DFT results

Calculations on the reaction Ru(tmm)(CO)3 → Ru(tmm)(CO)2* + CO* (Ru(tmm)(CO)3 = tricarbonyl(trimethylenemethane)ruthenium) at a full inhibitor layer of butanal (bound by butanal → C4H7O* + ½ H2; 4.0 per nm²) on bare W(110) surface (1.48 nm² periodic slab model) with rev-vdW-DF2//r2SCAN+rVV10 (remark: not checked against measurements; the inhibitors move aside, over an unknown barrier) yield a ΔETS (vs. separated reactants) of 1.17 eV, a reaction barrier from the adsorbed state of 1.50 eV, a change in transition-state energy on inhibition, inhibited minus uninhibited, most favourable site on each surface of 6.09 eV and an energy of the adsorbed products relative to the separated reactants of 0.16 eV.

With ωB97M-V//r2SCAN+rVV10, we obtain for the reaction N-H* + RuCpEt(CO)2 → N-RuEt(CO)2* + CpH (RuCpEt(CO)2 = dicarbonyl(cyclopentadienyl)(ethyl)ruthenium) at a full inhibitor layer of acetylacetone (enol) (bound by Hacac + NH2* → C5H7O2* + NH3; 3.4 per nm²), less one molecule per cell, on amorphous Si3N4 film surface with NH2 and NH site densities of 4.3 and 4.3 nm⁻², respectively (1.16 nm² periodic slab model) (remark: not checked against measurements; an unconfirmed saddle; its edge-sharing tetrahedra may be unusually reactive; one patch of a glass that a learned potential made; the slab has a lower form) a ΔETS (vs. separated reactants) of 2.04 eV, a reaction barrier from the adsorbed state of 2.97 eV and a change in transition-state energy on inhibition, inhibited minus uninhibited, most favourable site on each surface of 0.77 eV.

With optB88-vdW//r2SCAN+rVV10, we obtain for the reaction Ru(PhEt)(Et-chd) → Ru(PhEt)* + Et-chd* (Ru(PhEt)(Et-chd) = (1-ethyl-1,4-cyclohexadiene)(ethylbenzene)ruthenium) at a full inhibitor layer of ethanol (bound by EtOH → C2H5O* + ½ H2; 6.7 per nm²) on pristine TiN(100) (1.78 nm² periodic slab model) (remark: not checked against measurements; a surface atom is drawn up, over an unknown barrier; from a constrained structure, not a true saddle) a ΔETS (vs. separated reactants) of 5.99 eV and a change in transition-state energy on inhibition, inhibited minus uninhibited, most favourable site on each surface of 6.01 eV.

With optB88-vdW//r2SCAN+rVV10, we obtain for the reaction O-H* + HfCp2Me2 → O-Hf(C5H5)2Me* + CH4 (HfCp2Me2 = bis(cyclopentadienyl)dimethylhafnium) at a full inhibitor layer of butanethiol (bound by BuSH + OH* → C4H9S* + H2O; 3.3 per nm²) on amorphous HfO2 with 6.7 OH/nm² (1.19 nm² periodic slab model) (remark: not checked against measurements; a spectator ligand has slipped on or left its metal; a surface atom is drawn up, over an unknown barrier; an unconfirmed saddle; one patch of a glass that a learned potential made) a ΔETS (vs. separated reactants) of 1.31 eV, a reaction barrier from the adsorbed state of 2.24 eV and a change in transition-state energy on inhibition, inhibited minus uninhibited, most favourable site on each surface of 1.77 eV.